According to vdW-DF2, Ba₂SrSb₂ (space group P3̄m1) has a formation energy of -1.06 eV/atom.
At the PBEsol level, Ag₂Al₂STeSe₂ (space group C2) (+1% (001) biaxial strain, out-of-plane dimension fixed) shows a lowest optical phonon at the zone centre (negative if imaginary) of 29.78 cm⁻¹.
At the PBEsol level, Ba₂Pd₃ (space group Immm) shows a density of states within about 0.2 eV of the Fermi level of 0.336 states/eV per atom, a shear modulus (Hill average) of 20.88 GPa, a Young's modulus (Hill average) of 56.40 GPa, a Poisson's ratio (Hill average) of 0.350, a longitudinal speed of sound in a polycrystal of 3.343 km/s and a transverse speed of sound in a polycrystal of 1.605 km/s.
According to HISS, NaCaLaBr6 (space group P3) has a lowest optical phonon at the zone centre (negative if imaginary) of 50.92 cm⁻¹.
According to PET-OMat-S (machine-learned potential), post-perovskite magnesium metagermanate (+1.5% axial strain in the [010] direction) has an energy relative to the unstrained cell of 1.917 meV/atom and a uniaxial stress, positive in tension of 4.345 GPa.
At the HSE06 level, Li₄Sr₃Ge₂N₆ (space group C2/m) shows a calculated band gap of 3.44 eV.
At the HSE06 level, Li₂SnGeSe₃S (space group Cm) (+1.6% (100) biaxial strain) shows a calculated smallest direct gap of 2.293 eV.
At the PET-OMat-S (machine-learned potential) level, Sc₂Co₃Ir₃B₄ (space group Cmmm) shows a bulk modulus of 237 GPa.
According to HISS, AuCuGa2Te4 (space group I-42m) has a mean electron effective mass of 0.08 m_e.
At the r2SCAN level, Ga₂Al₄N₃As₃ (space group Cm) (+1.6% strain along [100], no Poisson relaxation) shows a density of states within about 0.4 eV of the Fermi level of 0.056 states/eV per atom.
According to HSE06, NiAs-type SnCu (space group P6₃/mmc) (-2.4% (101̄0) biaxial strain) has a calculated band gap of 0.00 eV.
At the HSE06 level, Ir3Te8 (space group R-3) (remark: doubtful: it includes the strain energy of another functional's geometry) shows a formation energy of -0.39 eV/atom.
At the LDA level, Li₂CdCl₂Br₂ (space group Cmmm) (cell parameters taken from Li₂MgCl₂Br₂) shows a calculated smallest direct gap of 2.951 eV.
According to HSE06, B20 CoSi (space group P213) has a volume of 10.4 Å³/atom.
According to HSE06, Sr2Sn4Sb3As (space group Cm) has a calculated band gap of 0.24 eV.
At the r2SCAN+SOC level, InB4P5 (space group R3m) shows a density of states within about 0.2 eV of the Fermi level of 0.168 states/eV per atom.